tetragonal Pd1 Sr2 (I4/mcm), (101) slab, 5.1 Å film | GGA-PBEsol | surface energy per unit area: 0.48 J/m2
tetragonal Ag1 Al1 Ga2 La1 (I-4m2), (100) slab, 8.5 Å film | HSE (remark: doubtful: it includes the strain energy of another functional's geometry) | surface energy per unit area: 1.25 J/m2
trigonal N4 Sc2 Zr3 (P-3m1), (10-10) slab, 8.3 Å film | r²SCAN | surface energy per unit area: 2.60 J/m2
MgRh2In (Fm-3m), (110) surface, 8.9 Å film | PET-OMAD-S (machine-learned potential) | surface energy per unit area: 1.63 J/m2